Compound & Symmetry & Case & Method & Work function [eV] \\
\hline
Ga3Pd2Y3Ge & P-62m & (10-10) surface plane, 12.7-Å-thick slab & DFT (r2SCAN) & 3.19 \\
La2ReO5 & I4/m & (101) surface, 9.9 Å film & optPBE-vdW & 3.44 \\
GaNiPtSc & P6_3mc & (10-10) surface plane, 3.6-Å-thick slab & DFT (r2SCAN) & 3.74 \\
FeCo3Ge & Cmcm & (001) surface, 5.9 Å film & MS-B86bl & 4.53 \\